formula & space group & system & expt. & theory & result \\
\hline
hexagonal close-packed zirconium & - & without spin polarization & Zr (P63/mmc): bulk modulus = 94.7 GPa (300 K, isothermal) & r2SCAN & bulk modulus 95 GPa \\
Ca$_7$Sn$_{16}$TcO$_{32}$ (calcium tin technetium oxide) & Cm & - & - & r2SCAN & net magnetic moment 0.02 μB per atom \\
inverse trirutile Cr2WO6 & P42/mnm & - & density = 6680 kg/m³ & r2SCAN & density 6.85 g/cm³; energy above competing phases -14 meV/atom; cohesive energy 5.95 eV/atom \\
skutterudite Sn$_3$Ir$_2$Te$_3$ & - & - & - & r²SCAN+rVV10 & density 9.08 g/cm³; energy above competing phases -74 meV/atom; cohesive energy 4.59 eV/atom \\
SrTb$_2$O$_4$ (strontium terbium oxide) & Pnma & - & - & r²SCAN (on a learned potential's structures, which DFT didn't relax again where its forces were small, with any size correction from that potential's own relaxations) & migration barrier for interstitial Cu along the easiest path 0.997 eV \\
Zr18B & R-3m & - & - & r2SCAN & calculated band gap 0.00 eV \\
orthorhombic SiSe2 & Ibam & - & SiSe2 (phase not stated): band gap = 2.4 eV & an optimally tuned hybrid with spin-orbit coupling & calculated band gap 3.53 eV \\
K$_3$GaTe$_3$ (potassium gallium telluride) & P2$_1$/c & - & - & r²SCAN+rVV10 & volume 36.9 Å³ per atom \\